Simulation summary

V5FeRu4 in P4/mmm; DFT (r2SCAN); cell volume per atom: 13.2 Å³/atom
Sr2Au3ZnSn4 in P-4m2; DFT (r2SCAN); interband contribution to ε_2 at 0.5 eV: 70; interband contribution to ε_2 at 0.75 eV: 29; interband contribution to ε_2 at 1 eV: 16; interband contribution to ε_2 at 1.25 eV: 15; interband contribution to ε_2 at 1.5 eV: 14; interband contribution to ε_2 at 2 eV: 16
TaZnAl4 in Pmmm; DFT (r2SCAN); Ta 5d partial density of states at the Fermi level per eV per Ta atom: 0.75; Zn 3d partial density of states at the Fermi level per eV per Zn atom: 0.011; Al 3p partial density of states at the Fermi level per eV per Al atom: 0.17
La3YO in Pm-3m; r2SCAN+rVV10; average QTAIM atomic volume of La: 31.7 Å³; average QTAIM atomic volume of Y: 29.8 Å³; average QTAIM atomic volume of O: 12.9 Å³
titanium monosilicide (TiSi) in Cmcm; DFT (r2SCAN); principal EFG component V_zz at the Ti site: -1.07 ×10²¹ V/m²; Ti quadrupolar asymmetry parameter η_Q: 0.50; magnitude of the Ti quadrupole coupling constant: 6.37 MHz; highest ν_NQR(Ti): 1.33 MHz; principal EFG component V_zz at the Si site: -1.04 ×10²¹ V/m²; Si quadrupolar asymmetry parameter η_Q: 0.23
Rb2KNpO4 in C2/m; r2SCAN shifted to the HSE06 gap; refractive index at 589 nm for light polarized at 28° to a: 1.73; index of refraction at 589 nm for light polarized 41° from the c-axis: 1.88; index of refraction for b-polarized light (589 nm): 1.96
La6Co3Ag in P21/m; DFT (r2SCAN); principal EFG component V_zz at the Ag site: 2.19 ×10²¹ V/m²; Ag quadrupolar asymmetry parameter η_Q: 0.69
K4Ce3DyS8 in R-3m; r2SCAN+rVV10; net moment μ_net not counting the dysprosium 4f electrons: 3 μB per formula unit; magnetization μ_0M (Dy-4f moments not included): 0.080 T